r2SCAN+rVV10 gives Nb2 O7 Sn1 (Cc) a mass per unit volume of 5.77 g/cm3, an energy relative to competing phases of 107 meV per atom and a cohesive energy Ec of 6.23 eV per atom.
DFT (r2SCAN) predicts that Ge1 O6 Y2 Zn1 (Cc) has an enthalpy of formation of -2.85 eV per atom.
DFT (r2SCAN) predicts that Al6 O18 Sr7 Zr1 (R-3) has an enthalpy of formation of -3.27 eV per atom.
r2SCAN+U+rVV10 gives Co8 Cs1 F8 Li1 Mg3 O40 Si16 (C2) an enthalpy of formation of -2.81 eV per atom.
DFT (r2SCAN) predicts that B2 Cr5 (Cmmm) has a total magnetic moment per atom of 0.02 μB/atom.
r2SCAN+rVV10 gives Cu1 F8 W1 (Pnma) an atomic volume of 13.1 Å3/atom.
DFT (r2SCAN) gives Ag2 Cd1 (Cmcm) (spin-unpolarized) an atomic volume of 18.2 Å3/atom.
DFT (r2SCAN) gives Ag1 Ni1 Pd3 Se4 (P21) a B0 of 83 GPa.